Calculated properties

| Formula | Functional | Remark | Activation barrier relative to the adsorbed reactant [eV] |
|---|---|---|---|
| cyclo[CH2CH2CHCHCH]* → CpH* + H* on Rh(111) | rev-vdW-DF2 | this method missed its lab check; the saddle is mainly another motion than the bond's breaking | 0.35 |